Formula, System, Method, Remark, Ge solution energy with rutile GeO₂ as reactant and monoclinic ZrO₂ as product [eV per Ge], Absolute change on doping in the vacuum-level difference between the two faces [eV]
"substrate-free ZrO₂ film 6 cation layers thick, cut parallel to the (-111) plane of the monoclinic P21/c crystal", "bare, doped with 1 Ge for Zr per 44 Å² cell, dopants in the middle layers", r²SCAN+rVV10, not checked against measurements, 1.156, 0.00